Q: What does r2SCAN+rVV10 give for Ca₂PtPd₃Al₄ (space group P-4m2, No. 115)?
A: The density of electronic states g(E) within roughly 0.4 eV on either side of the Fermi level is 0.450 states/eV per atom.

Task: estimate the PBEsol result for K2MnI5 (space group I4mm) (remark: doubtful).
Answer: CBM effective mass 0.75 m_0

Q: What does PBEsol give for Y₂Ge₃N₄O₃(100) (space group P-42₁m, No. 113) (t_film = 3.9 Å)?
A: The electron affinity χ is 3.0 eV.

Q: What does r2SCAN give for V_La⁰ (site 1 of 3) in La₇Bi₂SbN₂ (space group I4/mmm, No. 139) (24-atom host supercell, chemical potentials taken from the elemental phases)?
A: The E_form is 0.3 eV.

Q: What does r2SCAN give for IrNiCu₄(110) (space group P4/mmm, No. 123) (t_film = 9.2 Å)?
A: The E_vac − EF is 5.0 eV.

Q: What does SOGGA give for Lu₂Cu₂Co₂As₃P (space group C2, No. 5) (remark: doubtful: it includes the strain energy of another functional's geometry)?
A: The E_f is -0.6 eV/atom.

Q: What does r2SCAN give for Ba₂Pb₂Hf₃ZrO₁₂ (space group P-4m2, No. 115)?
A: The E_f is -3.2 eV/atom.

Q: What does PBEsol give for CrIr(11-20) (space group P-6m2, No. 187) (t_film = 9.3 Å)?
A: The specific surface energy is 3.4 J/m^2.

Task: estimate the r2SCAN result for Mg₂ZnSb₂ (space group P3m1, No. 156).
Answer: unit-cell parameter a 4.436 angstrom and lattice constant c 7.252 angstrom

Q: What does PBEsol give for a (110) film of AgCu3 (about 8 Å thick ({100} on the underlying cubic axes))?
A: The unit-cell parameter a is 3.783 angstrom, the cell length b is 7.107 angstrom, the average nearest-neighbor distance is 2.482 angstrom and the z_max − z_min of the atomic positions is 6.027 angstrom.

Q: What does PBEsol give for the (11-20) surface of NiAl5 (space group P-3m1) (7.0 Å film) (remark: doubtful)?
A: The density of electronic states g(E) within roughly 0.2 eV on either side of the Fermi level is 0.422 states/eV per atom.

Q: What does SevenNet-l3i5 (machine-learned potential) give for CaIrInGa₂Al(001) (space group Pmma, No. 51) (t_film = 21.3 Å)?
A: The specific surface energy is 0.5 J/m^2.

Q: What does PBEsol give for PdWP₂(11-20) (space group P6₃/mmc, No. 194) (t_film = 8.5 Å)?
A: The specific surface energy is 1.9 J/m^2.

Q: What does r2SCAN+D3(BJ) give for a sheet of VSb3Se8 (space group R-3m) (2 layers)?
A: The cleavage energy is 0.3 J/m^2.

Q: What does r2SCAN+rVV10 give for V_Sc⁰ (16-fold site) in Sc₃Ni₇P₄ (space group C2/m, No. 12) (28-atom host supercell, chemical potentials taken from the elemental phases)?
A: The E_form is 4.2 eV.

Task: estimate the PBEsol result for RbAuS₂(100) (space group Cmcm, No. 63) (t_film = 5.7 Å).
Answer: electron affinity χ 3.0 eV

Q: What does r2SCAN give for Si substituting for Tl in AuTlS2 (space group P4/mbm) (1 in 8)?
A: The unit-cell parameter a is 7.455 angstrom, the lattice constant c is 3.490 angstrom, the mean dopant–neighbour distance over the 14 closest atoms is 3.335 angstrom and the change in average atomic volume is -3.786 %.

Q: What does r2SCAN+SOC give for La₃In₂Ga (space group P-3m1, No. 164) (remark: doubtful: it includes the strain energy of another functional's geometry)?
A: The E_f is -0.6 eV/atom.

Task: estimate the r2SCAN result for Sn_I (site 1 of 2) in RbAuI₄O₁₂ (space group C2, No. 5) (1/8 substitution) (remark: doubtful: it includes the strain energy of another functional's geometry).
Answer: substitutional energy -1.1 eV

Q: What does HSE06 give for RhPd₅ (space group P4/mmm, No. 123) (remark: doubtful: it includes the strain energy of another functional's geometry)?
A: The E_f is 0.0 eV/atom.

Q: What does PBEsol give for ZrO₂(010) (space group C2/m, No. 12) (t_film = 7.4 Å)?
A: The specific surface energy is 1.4 J/m^2.
In the lab, ZrO2 (amorphous) shows a mean surface energy of 0.5 J/m² (surface in air, drop solution calorimetry).

Q: What does r2SCAN+rVV10 give for Mn_Nb in scheelite YNbO₄ (1/10 substitution)?
A: The substitutional energy is 5.2 eV.

Q: What does TM give for the (100) surface of Ag5Al3 (space group C2/m) (13.9 Å film)?
A: The E_vac − EF is 4.3 eV.

Task: estimate the PBEsol result for P substituting for Te (site 3 of 4) in CdHg5S2Te4 (space group P3m1) (1 in 12).
Answer: substitutional energy 0.8 eV

Task: estimate the PET-MAD-S 1.6 (machine-learned potential) result for Ga_Hg in HgPo (space group P3₁21, No. 152) (1/12 substitution).
Answer: substitutional energy -0.3 eV

Task: estimate the PBEsol result for In₂Al₂NP₃(11-20) (space group P3m1, No. 156) (t_film = 7.7 Å).
Answer: theoretical minimum vertical band gap 1.182 eV

Task: estimate the PBEsol result for V_Si⁰ (site 1 of 9) in ordered Ge₀.₄₃₇₅Si₀.₅₆₂₅ (space group Cm, No. 8) (48-atom supercell, Si-rich conditions) (remark: doubtful).
Answer: E_form 2.7 eV

Task: estimate the r2SCAN result for Mn substituting for In in wolframite-type InVO4 (space group P2/c) (1 in 4) (remark: doubtful: two programs disagree under PBEsol).
Answer: substitutional energy -0.1 eV

Task: estimate the HSE06 result for the (101) surface of Ti4VGe3 (space group I4/mcm) (4.4 Å film).
Answer: density of electronic states g(E) within roughly 0.2 eV on either side of the Fermi level 0.693 states/eV per atom

Task: estimate the r2SCAN+D3(BJ)-ATM result for S_In⁰ (next to 1 Ga and 3 Se) in a sheet of In₃GaSe₃S (32-atom host supercell, chemical potentials taken from the elemental phases) (remark: doubtful: it includes the strain energy of another functional's geometry).
Answer: E_form 2.5 eV

Q: What does r2SCAN+SOC give for Hf_Zr in MgZrAu₆ (space group C2/m, No. 12) (1/4 substitution) (remark: doubtful: it includes the strain energy of another functional's geometry)?
A: The substitutional energy is 0.1 eV.

Q: What does HSE06 give for Pb_Sn in MgSnP₂O₈ (space group C2/m, No. 12) (1/4 substitution)?
A: The theoretical largest spacing between adjacent energy levels near the Fermi level is 3.454 eV and the theoretical electronic gap between occupied and empty levels is 3.454 eV.